Simulation summary

SrAg5 (space group No. 191); r2SCAN; modulus of rigidity 23.9 GPa; Young's modulus (Y) 64.3 GPa; Poisson's coefficient ν 0.35; density 8.02 g/cm^3; bulk modulus under hydrostatic loading 69.4 GPa; universal anisotropy index A^U 0.13 [experimental value: density = 8.16 g/cm³ (hexagonal)]
La3YFe4O12 (space group No. 6); r2SCAN+U; Pugh ratio (K/G) 2.14; longitudinal sound velocity 6.77 km s⁻¹; transverse sound velocity 3.64 km s⁻¹; vm 4.06 km s⁻¹; Debye temperature 528 K; amorphous limit of the lattice thermal conductivity 1.5 W/(m·K)
Y2AgSi (space group No. 38); r2SCAN; stiffness coefficient c44 37.2 GPa; stiffness coefficient c55 56.2 GPa; stiffness coefficient c66 62.8 GPa
lautite (CuAsS); r2SCAN; B0 76 GPa
Tm4O4(BO3)Cl (space group No. 14); r2SCAN; shortest B–O distance 1.36 Å; shortest Tm–O distance 2.16 Å; shortest Tm–Cl distance 2.81 Å
K2(H3PO4)(SeO4) (space group No. 7); r2SCAN; K 3p PDOS per atom integrated over occupied states 6.0; VBM-referenced center of mass of the occupied K 3p partial DOS -10.50 eV; H 1s PDOS per atom integrated over occupied states 0.4; VBM-referenced center of mass of the occupied H 1s partial DOS -7.49 eV; P 3p PDOS per atom integrated over occupied states 1.1; VBM-referenced center of mass of the occupied P 3p partial DOS -5.38 eV
TiRhSi (space group P21/m); r2SCAN; Drude plasma energy ħΩ_p 2.68 eV; Fermi-surface rms average of vF 2.60 ×10⁵ m/s; figure of merit ρ0λ 19.4 ×10⁻¹⁶ Ω m²; lowest plasma frequency ωp 1.37 eV; maximum plasma frequency 4.09 eV; product of bulk resistivity and mean free path (ρ0λ) along the optimal axis 9.23 ×10⁻¹⁶ Ω m²
Ti2Co4GaGe (space group No. 166); r2SCAN; DOS at EF 0.33 per eV per atom
Sc2ZrRu5B2 (space group No. 127); r2SCAN; atomic volume 13.9 Å^3/atom
BaPt3GeSi (space group No. 63); r2SCAN; mean net atomic charge of Ba from Bader analysis 1.41 e; mean net atomic charge of Pt from Bader analysis -1.15 e; mean net atomic charge of Ge from Bader analysis 0.49 e; mean net atomic charge of Si from Bader analysis 1.56 e
CaMg9Ni3 (space group No. 12); r2SCAN; Drude plasma energy ħΩ_p 4.38 eV; Fermi-surface rms average of vF 5.60 ×10⁵ m/s; figure of merit ρ0λ 15.3 ×10⁻¹⁶ Ω m²; lowest plasma frequency ωp 3.92 eV; maximum plasma frequency 5.02 eV; product of bulk resistivity and mean free path (ρ0λ) along the optimal axis 12.5 ×10⁻¹⁶ Ω m²
CoNiAs (space group P4/nmm); r2SCAN; average atomic basin volume of cobalt from Bader analysis 11.2 Å³; average atomic basin volume of nickel from Bader analysis 10.2 Å³; average atomic basin volume of arsenic from Bader analysis 15.4 Å³
MgMn2GaO6 (space group P1); r2SCAN+U; average atomic basin volume of magnesium from Bader analysis 4.6 Å³; average atomic basin volume of manganese from Bader analysis 7.3 Å³; average atomic basin volume of gallium from Bader analysis 7.1 Å³; average atomic basin volume of oxygen from Bader analysis 11.9 Å³
AuBiAs (space group No. 156); r2SCAN; Au 5d PDOS per atom integrated over occupied states 9.5; EF-referenced center of mass of the occupied Au 5d partial DOS -4.91 eV; Bi 6s PDOS per atom integrated over occupied states 1.9; EF-referenced center of mass of the occupied Bi 6s partial DOS -10.86 eV; Bi 6p PDOS per atom integrated over occupied states 2.9; EF-referenced center of mass of the occupied Bi 6p partial DOS -3.18 eV
PbIn2GaBr5 (space group Cmc21); r2SCAN+rVV10; shortest Ga–Br distance 2.88 Å; shortest In–Br distance 2.93 Å; shortest Pb–Br distance 2.95 Å
YPtAl (space group P21/m); r2SCAN; mean net atomic charge of Y from Bader analysis 1.71 e; mean net atomic charge of Pt from Bader analysis -3.18 e; mean net atomic charge of Al from Bader analysis 1.47 e
Cu2FeTi3(PO4)6 (space group P1); r2SCAN+U; net magnetization 0.17 μB/atom
Cu3ZnMn4O12 (space group No. 204); r2SCAN+U; shortest Mn–O distance 1.89 Å; shortest Cu–O distance 1.92 Å; shortest Zn–O distance 2.50 Å
TlNpGeO5 (space group No. 15); r2SCAN; electron effective mass in a direction tilted 4 degrees from the c axis 5.1 m0; me* (4° from a*) 7.7 m0; electron effective mass along [010] 23 m0
Rb3AgMn2Cl9 (space group No. 164); HSE06; calculated bandgap 0.00 eV
Na2BaMn(PO4)2 (space group P-3m1); r2SCAN+U; density 3.97 g/cm^3
Rb2CeCl8 (space group No. 12); r2SCAN+rVV10; dNN(Cl–Cl) 2.06 Å; shortest Ce–Cl distance 2.62 Å; shortest Rb–Cl distance 3.17 Å
Zr8Rh (space group No. 139); r2SCAN; L* (CIELAB colour) 79; CIELAB red-green coordinate a* 5; b* 2; CIELAB chroma C* 5
C7H9NO2 (space group No. 2); r2SCAN+rVV10 shifted to the HSE06 gap; n(589 nm) at 8° from the b axis 1.57; index of refraction at 589 nm almost perpendicular to the ab-plane 1.87; principal refractive index at 589 nm (24° from a) 1.88